DFT results

Q: What does SevenNet-l3i5 (machine-learned potential) give for triclinic CoZnP2O7 [P1]?
A: The lowest zone-center optical phonon frequency (negative if imaginary) is 85.96 1/cm.

Task: estimate the r2SCAN+rVV10 result for orthorhombic CoTeI [Pmmn].
Answer: lowest zone-center optical phonon frequency (negative if imaginary) 53.30 1/cm